Computed values

Crystal, Space group, Case, Functional, Volume [Å³/atom]
orthorhombic ordered Ta₀.₅Nb₀.₅W, Pmmm, +1.5% (001) biaxial strain, r2SCAN meta-GGA, 17.0
cubic Ti₂Co₆B, Fm3̄m, -, DFT (PBEsol), 10.5